Simulation summary

With HSE06-D3(BJ)//r2SCAN+rVV10, we obtain for the reaction O-H* + GaCl3 → O-GaCl2* + HCl at a full inhibitor layer of (dimethylamino)trimethylsilane (bound by SiMe3(NMe2) + H* → SiC3H9* + C2H7N; 2.5 per nm²), less one molecule per cell, on amorphous HfO₂ with 6.7 OH/nm² (1.19 nm² supercell) (remark: not checked against measurements; from a constrained structure, not a true saddle; one patch of a glass that a learned potential made; the true top may be higher) an ETS − E(separated reactants) of -1.51 eV and a transition-state energy difference between the inhibited and uninhibited surfaces (inhibited − uninhibited, each at its best site) of -0.16 eV. Calculations on the reaction Ru(EtCp)2 → RuC14H17* + H* (Ru(EtCp)2 = bis(ethylcyclopentadienyl)ruthenium) at a full inhibitor layer of (dimethylamino)trimethylsilane (bound by SiMe3(NMe2) → SiC3H9* + C2H6N*; 0.7 per nm²) on dried amorphous SiO2, with strained, exposed Si and 1.4 free OH per nm² (1.45 nm² cell) with ωB97M-V//r2SCAN+rVV10 (remark: not checked against measurements; an unconfirmed saddle; one patch of a glass that a learned potential made; the slab has a lower form) yield an ETS − E(separated reactants) of 1.09 eV and an activation barrier from the adsorbed state of 2.23 eV. Calculations on the reaction O-H* + HfCl4 → O-HfCl3* + HCl at a full inhibitor layer of pyridine (bound by pyridine → C5H4N* + H*; 2.0 per nm²) on amorphous MoO₃, OH coverage 4.1 nm⁻² (native MoOx model) (1.46 nm² supercell) with optB88-vdW//r2SCAN+rVV10 (remark: not checked against measurements; from a constrained structure, not a true saddle; its electronic state is in doubt; one patch of a glass that a learned potential made) yield an ETS − E(separated reactants) of -1.33 eV, an activation barrier from the adsorbed state of 0.73 eV and a transition-state energy difference between the inhibited and uninhibited surfaces (inhibited − uninhibited, each at its best site) of -0.67 eV. With ωB97M-V//r2SCAN+rVV10, we obtain for the reaction [C4H9S]* + HfCl4 → Cl* + [C4H9S]HfCl3 at a full inhibitor layer of butanethiol (bound by BuSH + NH2* → C4H9S* + NH3; 3.4 per nm²) on Si(100)-(2×1), with one NH2 and one H on each dimer, and every NH2 on the same side of the row (1.18 nm² cell) (remark: not checked against measurements; an unconfirmed saddle) an ETS − E(separated reactants) of 0.42 eV and an activation barrier from the adsorbed state of 1.39 eV. Calculations on the reaction [C6H6N]H* + Ru(EtCp)2 → [C6H6N]Ru(EtCp)* + EtCpH (Ru(EtCp)2 = bis(ethylcyclopentadienyl)ruthenium) at a full inhibitor layer of aniline (bound by aniline → C6H6N* + ½ H2; 4.0 per nm²), less one molecule per cell, on ruthenium (0001) surface with an ordered (2×2) oxygen adlayer in hcp hollows at 1/4 monolayer coverage (1.76 nm² supercell) with r2SCAN+rVV10 (remark: not checked against measurements) yield an ETS − E(separated reactants) of 1.67 eV, an activation barrier from the adsorbed state of 2.55 eV, a ΔE, separated reactants → adsorbed products of 0.98 eV and a reaction energy from the separated reactants to the separated products of 1.55 eV. With rev-vdW-DF2//r2SCAN+rVV10, we obtain for the reaction O-H* + Ru(EtCp)2 → O-Ru(EtCp)* + EtCpH (Ru(EtCp)2 = bis(ethylcyclopentadienyl)ruthenium) at a full inhibitor layer of butylphosphonic acid (bound by BuPO3H2 + OH* → PC4H10O3* + H2O; 3.8 per nm²), less one molecule per cell, on amorphous RuO₂ film on Ru(0001) bearing 3.8 OH/nm² (model of the native oxide on Ru) (1.57 nm² supercell) (remark: not checked against measurements; from a constrained structure, not a true saddle; its electronic state is in doubt; one patch of a glass that a learned potential made; the reference layer relaxed to a lower form) an ETS − E(separated reactants) of 4.68 eV, an activation barrier from the adsorbed state of 5.46 eV and a transition-state energy difference between the inhibited and uninhibited surfaces (inhibited − uninhibited, each at its best site) of 4.22 eV. Calculations on the reaction Ru(tmm)(CO)3 → Ru(tmm)(CO)2* + CO (Ru(tmm)(CO)3 = tricarbonyl(trimethylenemethane)ruthenium) at a full inhibitor layer of (dimethylamino)trimethylsilane (bound by SiMe3(NMe2) + H* → SiC3H9* + C2H7N; 3.3 per nm²) on Si0.5Ge0.5(100), with OH on each dimer's Si and H on its Ge, on alternate sides of the row (1.22 nm² cell) with rev-vdW-DF2//r2SCAN+rVV10 (remark: not checked against measurements; from a constrained structure, not a true saddle; one random arrangement of the alloy) yield an ETS − E(separated reactants) of 5.91 eV, an activation barrier from the adsorbed state of 6.32 eV and a transition-state energy difference between the inhibited and uninhibited surfaces (inhibited − uninhibited, each at its best site) of 4.82 eV. With r2SCAN+rVV10, we obtain for the reaction [C6H6N]* + HfCl4 → Cl* + [C6H6N]HfCl3* at a full inhibitor layer of aniline (bound by aniline → C6H6N* + ½ H2; 3.5 per nm²), less one molecule per cell, on W(110) surface covered by half a monolayer of oxygen on triply coordinated sites in a (2×1) pattern (1.70 nm² supercell) (remark: not checked against measurements; from a constrained structure, not a true saddle) an ETS − E(separated reactants) of -0.70 eV and an activation barrier from the adsorbed state of 0.21 eV. With rev-vdW-DF2//r2SCAN+rVV10, we obtain for the reaction [C4H9O3P]H* + MoCl5 → [C4H9O3P]MoCl4* + HCl at a full inhibitor layer of butylphosphonic acid (bound by BuPO3H2 → PC4H10O3* + ½ H2; 5.2 per nm²), less one molecule per cell, on bare c-TaN(100) (distorted) (1.54 nm² supercell) (remark: not checked against measurements; a structure isn't fully relaxed; from a constrained structure, not a true saddle; its electronic state is in doubt; the ideal slab's distortion is peculiar to this cell; the reference layer relaxed to a lower form; the true top may be higher) an ETS − E(separated reactants) of 0.72 eV. With optB88-vdW//r2SCAN+rVV10, we obtain for the reaction [C4H9S]* + Ru(acac)2(CO)2 → acac* + [C4H9S]Ru(acac)(CO)2 (Ru(acac)2(CO)2 = bis(acetylacetonato)dicarbonylruthenium) at a full inhibitor layer of butanethiol (bound by BuSH → C4H9S* + ½ H2; 6.1 per nm²) on clean (111) surface of copper (1.48 nm² supercell) (remark: not checked against measurements; a structure isn't fully relaxed; a surface atom is drawn up, over an unknown barrier; an inhibitor lifts off the surface, over an unknown barrier; from a constrained structure, not a true saddle) an ETS − E(separated reactants) of 3.24 eV and an activation barrier from the adsorbed state of 3.87 eV. Calculations on the reaction MoOF3* + H2 → MoHOF2* + HF on hydroxylated monoclinic ZrO2(-111), with 4.5 bridging OH per nm², carrying the product of O-H* + MoOF4 → O-MoOF3* + HF (1.33 nm² cell) with ωB97M-V//r2SCAN+rVV10 (remark: not checked against measurements; the saddle may be that of another motion) yield an ETS − E(separated reactants) of 1.17 eV. Calculations on the reaction [C3H4F3S]* + Ru(EtCp)2 → EtCp* + [C3H4F3S]Ru(EtCp) (Ru(EtCp)2 = bis(ethylcyclopentadienyl)ruthenium) at a full inhibitor layer of CF3C2H4SH (bound by CF3C2H4SH → C3H4SF3* + ½ H2; 5.6 per nm²), less one molecule per cell, on bare TiN(100) slab (1.78 nm² supercell) with r2SCAN+rVV10 (remark: not checked against measurements; from a constrained structure, not a true saddle) yield an ETS − E(separated reactants) of 5.31 eV and an activation barrier from the adsorbed state of 6.02 eV. With HSE06-D3(BJ)//r2SCAN+rVV10, we obtain for the reaction N-H* + Hf(NMe2)4 → N-Hf(NMe2)3* + HNMe2 (Hf(NMe2)4 = tetrakis(dimethylamido)hafnium) at a full inhibitor layer of phenol (bound by phenol → C6H5O* + H*; 1.7 per nm²), less one molecule per cell, on amorphous Si₃N₄, surface groups: 4.3 NH₂/nm² + 4.3 NH/nm² (1.16 nm² supercell) (remark: not checked against measurements; its edge-sharing tetrahedra may be unusually reactive; one patch of a glass that a learned potential made; the slab has a lower form) an ETS − E(separated reactants) of -0.81 eV, an activation barrier from the adsorbed state of 0.42 eV, a transition-state energy difference between the inhibited and uninhibited surfaces (inhibited − uninhibited, each at its best site) of 0.12 eV, a ΔE, separated reactants → adsorbed products of -1.44 eV and a reaction energy from the separated reactants to the separated products of -1.32 eV. With rev-vdW-DF2//r2SCAN+rVV10, we obtain for the reaction Ru(tmm)(CO)3 → C7H5O3Ru* + H* (by C-H scission, and then H2O leaves to the gas; Ru(tmm)(CO)3 = tricarbonyl(trimethylenemethane)ruthenium) at a full inhibitor layer of (dimethylamino)trimethylsilane (bound by SiMe3(NMe2) + H* → SiC3H9* + C2H7N; 2.8 per nm²) on w-CoO(0001) with a bridging OH density of 5.7 × 10¹⁴ cm⁻² (Co native oxide model) (1.40 nm² supercell) (remark: not checked against measurements; an unconfirmed saddle; this method nearly closes the oxide's gap) an ETS − E(separated reactants) of 2.69 eV, an activation barrier from the adsorbed state of 3.02 eV and a transition-state energy difference between the inhibited and uninhibited surfaces (inhibited − uninhibited, each at its best site) of 2.36 eV. With r2SCAN+rVV10, we obtain for the reaction Si(OH)(OtBu)3 → Si(OtBu)3* + OH* (Si(OH)(OtBu)3 = tris(tert-butoxy)(hydroxy)silane) at a full inhibitor layer of aniline (bound by aniline → C6H6N* + ½ H2; 2.6 per nm²) on clean (110) surface of molybdenum (1.54 nm² supercell) (remark: not checked against measurements; an unconfirmed saddle; the inhibitors move aside, over an unknown barrier) an ETS − E(separated reactants) of 2.33 eV, an activation barrier from the adsorbed state of 3.33 eV and a transition-state energy difference between the inhibited and uninhibited surfaces (inhibited − uninhibited, each at its best site) of 4.23 eV. With rev-vdW-DF2//r2SCAN+rVV10, we obtain for the reaction O-[C3H9Si]* + MoO2(acac)2 → O-MoO(acac)2(O[C3H9Si])* (MoO2(acac)2 = bis(acetylacetonato)dioxomolybdenum) at a full inhibitor layer of (dimethylamino)trimethylsilane (bound by SiMe3(NMe2) + H* → SiC3H9* + C2H7N; 2.7 per nm²) on amorphous Al₂O₃ with 7.2 OH/nm² (1.11 nm² supercell) (remark: not checked against measurements; one patch of a glass that a learned potential made; the slab has a lower form) an ETS − E(separated reactants) of 1.13 eV, an activation barrier from the adsorbed state of 1.88 eV and a ΔE, separated reactants → adsorbed products of 0.46 eV. Calculations on the reaction HfCl4 → HfCl3* + Cl* at a full inhibitor layer of aniline (bound by aniline + OH* → C6H6N* + H2O; 3.3 per nm²), less one molecule per cell, on hydroxylated hexagonal La2O3(0001), with 10.0 OH per nm² (1.20 nm² cell) with optB88-vdW//r2SCAN+rVV10 (remark: not checked against measurements; from a constrained structure, not a true saddle; the inhibitors move aside, over an unknown barrier; the slab has a lower form; the surface has many forms, and lower ones may exist) yield an ETS − E(separated reactants) of -1.26 eV, an activation barrier from the adsorbed state of 0.48 eV and a transition-state energy difference between the inhibited and uninhibited surfaces (inhibited − uninhibited, each at its best site) of 1.65 eV.